Simulation summary

Crystal & Symmetry & Method & Formation energy per atom [eV/atom] \\
\hline
WPt3Cu2 & P4/mmm & HSE06 & -0.26 \\